First-principles data

compound & space group & system & theory & result \\
\hline
4H-CSi & - & nearest-neighbor $\mathrm{Mg_{Si}}$–$\mathrm{Si_{C}}$ pair, 4H polytype, charge +3, spin 1/2, on the quasi-cubic site of C and the quasi-cubic site of Si, about Cs symmetry, nucleus: C with 4 Si at 1.91 to 1.93 Å and 1 Mg at 2.52 Å, 1.91 Å from the atom with the most spin, mean of 2 alike & PBEsol on HSE06 geometries & A$_{iso}$(¹³C) 14.1 MHz; anisotropic ¹³C HFC A$_{aniso}$ (A∥ = A$_{iso}$ + 2A_aniso) 3.02 MHz; integrated spin magnetization in the atom's Voronoi volume 0.031 electrons \\
C & Fd-3m & Be on C's site next to a vacancy of C, charge -2, spin 1, about C3v symmetry, nucleus: C with 4 C at 1.54 Å, 2.46 Å from the atom with the most spin, mean of 6 alike & DFT-HSE06 & A$_{iso}$(¹³C) 12.3 MHz; anisotropic ¹³C HFC A$_{aniso}$ (A∥ = A$_{iso}$ + 2A_aniso) 1.81 MHz; integrated spin magnetization in the atom's Voronoi volume 0.027 electrons; s contribution to the site's PAW-sphere spin magnetisation 0.004 electrons; spin-up minus spin-down p occupation in the atom's PAW sphere 0.017 electrons \\